Simulation summary

Within r2SCAN+rVV10, Sb4O5Br2 (P2_1/c, #14) is found to have a calculated density of 5.34 g/cc, a signed distance to the hull of all other phases (positive above) of -7 meV/atom and an E_coh of 3.88 eV per atom.
Within r²SCAN, NiThSi (I4_1md, #109) is found to have a solar absorptance of a flat surface of 46 %, a −Re(ε)/Im(ε) at a wavelength of 633 nm of 0.00, a reflectivity R(λ = 633 nm) of 51 %, a ΔR between polarizations at 633 nm of 4 points and a ratio of the second-largest to the largest principal plasma energy of 1.
TcNb2Ti3 (Cmmm, #65) was studied in r²SCAN, where its calculated density equals 7.09 g/cc, its signed distance to the hull of all other phases (positive above) equals 72 meV/atom, its E_coh equals 5.67 eV per atom and its total density of states (TDOS) at E_F equals 1.25 per eV per atom.
Ge2TeI2 (R-3m, #166) was studied in r2SCAN+rVV10 (remark: without LO-TO splitting), where its ω_max(Γ) equals 178 cm-1.